DFT results

- rhombohedral Zn2NaBO3F2 in R32, #155, at 5 gigapascals: r2SCAN calculated Eg (direct) 4.149 eV
- orthorhombic TaBiPb2O6 in Amm2, #38, +2.4% (001) biaxial strain, out-of-plane dimension fixed: HSE06@PBE calculated Eg (direct) 3.111 eV
- trigonal AlGa2BN4 in P3m1, #156: GW (G0W0 from PBE) calculated Eg (direct) 4.430 eV
- In3AlO6 in Cm: mBJ calculated Eg (direct) 3.079 eV